Computed values

Task: estimate the DFT (LDA) result for 1T-HfSe2 (space group No. 164) (+3% biaxial strain in the (0001) plane, other dimensions held).
Answer: frequency of the lowest Γ-point optical mode (negative values denote imaginary frequencies) 92.93 1/cm

Q: What does DFT-PBEsol give for an isolated sheet of PbCl2 (+4.5% biaxial strain in its plane)?
A: The frequency of the lowest Γ-point optical mode (negative values denote imaginary frequencies) is 67.82 1/cm.

Q: What does DFT-PBE give for Cd2HfZrO6 (space group P4/mmm)?
A: The frequency of the lowest Γ-point optical mode (negative values denote imaginary frequencies) is -225.2 1/cm.

Experiment gives unstrained AlP (F-43m) a refractive index of 3.03 (near the band gap wavelength). Experiment gives unstrained AlP (zincblende, F-43m) an electronic permittivity of 7.6 (300 K).
Q: What does DFT-PBEsol give for zinc-blende AlP (space group F-43m) (-1.6% uniaxial strain along [110])?
A: The frequency of the lowest Γ-point optical mode (negative values denote imaginary frequencies) is 436.5 1/cm, the ε∞ (isotropic average) is 8.334 and the isotropically averaged refractive index n(λ → ∞) is 2.887.

Q: What does PET-OMat-S (machine-learned potential) give for LuNbC2 (space group R-3m)?
A: The frequency of the lowest Γ-point optical mode (negative values denote imaginary frequencies) is 122.3 1/cm.

Q: What does DFT (LDA) give for α-SnO (space group P4/nmm)?
A: The frequency of the lowest Γ-point optical mode (negative values denote imaginary frequencies) is 119.0 1/cm.

Q: What does DFT-PBEsol give for Ga3P2As (space group No. 156)?
A: The frequency of the lowest Γ-point optical mode (negative values denote imaginary frequencies) is 61.34 1/cm.

Task: estimate the PBE+D3(BJ) result for LiH (space group No. 225) (-3% uniaxial strain along [110]).
Answer: frequency of the lowest Γ-point optical mode (negative values denote imaginary frequencies) 645.5 1/cm

Q: What does DFT-PBE give for an isolated sheet of WS2 (-1.5% biaxial strain in its plane)?
A: The frequency of the lowest Γ-point optical mode (negative values denote imaginary frequencies) is 293.5 1/cm.

Q: What does DFT-PBE give for Ca2AuAs (space group No. 225) (+1.5% biaxial strain in the (110) plane)?
A: The frequency of the lowest Γ-point optical mode (negative values denote imaginary frequencies) is 53.60 1/cm.

Task: estimate the DFT-r2SCAN result for LiFeP (space group No. 129).
Answer: frequency of the lowest Γ-point optical mode (negative values denote imaginary frequencies) 246.6 1/cm

Task: estimate the DFT-PBE result for ZrSi3 (space group No. 139).
Answer: frequency of the lowest Γ-point optical mode (negative values denote imaginary frequencies) 83.59 1/cm